Calculated properties

rev-vdW-DF2 on r²SCAN+rVV10 geometries gives one niobium atom on an unsupported 1H-phase WSe2 monolayer with one selenium vacancy on the upper side (remark: not checked against measurements; the top is a crossing of two electronic states; from below, a trap on the path costs more to leave; assumes that the spin changes freely) a barrier to pass through the sheet from where it lands (from above) of 3.95 eV and a barrier to pass through the sheet from where it lands (from below) of 1.58 eV.
HSE06+rVV10 on r²SCAN+rVV10 geometries predicts that one Sc atom on free-standing monolayer GaS with one S vacancy in the upper face (remark: not checked against measurements; a trap on the path costs more to leave; from below, a trap on the path costs more to leave; leaving the opening costs more) has a barrier to pass through the sheet from where it lands (from above) of 1.54 eV and a barrier to pass through the sheet from where it lands (from below) of 0.84 eV.
r²SCAN+rVV10 on rev-vdW-DF2 geometries gives isolated Li atom on a suspended pristine 1H-TaS2 monolayer (remark: not checked against measurements; noisy, as this method makes the sheet falsely magnetic) a barrier to pass through the sheet from where it lands of 4.73 eV.
rev-vdW-DF2 on r²SCAN+rVV10 geometries gives single hafnium adatom on suspended monolayer PtS2 (1T polytype) without defects (remark: not checked against measurements; a trap on the path costs more to leave) a barrier to pass through the sheet from where it lands of 0.37 eV.
r²SCAN+rVV10 predicts that one Mo atom on free-standing monolayer 1T-HfSe2 with one Se vacancy in the upper face (remark: not checked against measurements) has a barrier to pass through the sheet from where it lands (from above) of 1.59 eV and a barrier to pass through the sheet from where it lands (from below) of 1.80 eV.
HSE06+rVV10 on r²SCAN+rVV10 geometries gives single Li atom on a freestanding h-BN sheet, one layer thick, with a divacancy (remark: not checked against measurements; leaving the opening costs more) a barrier to pass through the sheet from where it lands of 0.49 eV.
rev-vdW-DF2 on r²SCAN+rVV10 geometries gives lone Nb adatom on a suspended h-BN sheet, one layer thick, with a tetravacancy of one N and its three neighbours, its 6 edge atoms each saturated with one H (remark: not checked against measurements; a trap on the path costs more to leave; assumes that the spin changes freely) a barrier to pass through the sheet from where it lands of 0.70 eV.
RPBE on r²SCAN+rVV10 geometries predicts that one Zn atom on free-standing pristine monolayer 1T-SnS2 (remark: not checked against measurements; may not be converged) has a barrier to pass through the sheet from where it lands of 3.25 eV.
r²SCAN+rVV10 predicts that one Rh atom on suspended single-layer 1H-MoSe2 with one O substituting for Se on the upper side (remark: not checked against measurements) has a barrier to pass through the sheet from where it lands (from above) of 1.69 eV and a barrier to pass through the sheet from where it lands (from below) of 1.88 eV.
r²SCAN+rVV10 gives one Ag atom on free-standing graphene with a divacancy whose 4 rim atoms are alternately substituted by N and O (remark: not checked against measurements) a barrier to pass through the sheet from where it lands of 1.31 eV.
HSE06+rVV10 on r²SCAN+rVV10 geometries gives one Ta atom on free-standing pristine monolayer 1T-PtS2 (remark: not checked against measurements) a barrier to pass through the sheet from where it lands of 3.13 eV.
RPBE on r²SCAN+rVV10 geometries gives single tin adatom on suspended monolayer HfSe2 (1T polytype) without defects (remark: not checked against measurements; may not be converged; assumes that the spin changes freely) a barrier to pass through the sheet from where it lands of 3.17 eV.
r²SCAN+rVV10 gives one Ir atom on defect-free freestanding single-layer GaS (remark: not checked against measurements; a trap on the path costs more to leave) a barrier to pass through the sheet from where it lands of 0.38 eV.
rev-vdW-DF2 on r²SCAN+rVV10 geometries predicts that one Ca atom on suspended single-layer 1H-MoS2 with one O substituting for S on the upper side (remark: not checked against measurements; assumes that the spin changes freely) has a barrier to pass through the sheet from where it lands (from above) of 6.12 eV and a barrier to pass through the sheet from where it lands (from below) of 5.30 eV.
rev-vdW-DF2 on r²SCAN+rVV10 geometries predicts that one Mn atom on a substrate-free 1T-PtSe2 single layer with an isolated Se vacancy in the upper atomic plane of Se (remark: not checked against measurements; the top is a crossing of two electronic states; from below, a trap on the path costs more to leave; leaving the opening costs more) has a barrier to pass through the sheet from where it lands (from above) of 1.75 eV and a barrier to pass through the sheet from where it lands (from below) of 0.50 eV.
r²SCAN+rVV10 predicts that one Co atom on free-standing pristine monolayer 1T-ZrS2 (remark: not checked against measurements; assumes that the spin changes freely) has a barrier to pass through the sheet from where it lands of 2.20 eV.